DFT results

compound; symmetry; case; functional; result
orthorhombic WNiSi; Pnma; (001)-oriented surface, film thickness 3.5 Å; r2SCAN meta-GGA; density of states within about 0.2 eV of the Fermi level 0.697 states/eV per atom
rhombohedral Ga₂Al₃N₃P₂; R3m; point defect Ge_Al (next to 1 N), 1 of 12 replaced; optB88-vdW; density of states within about 0.4 eV of the Fermi level 0.101 states/eV per atom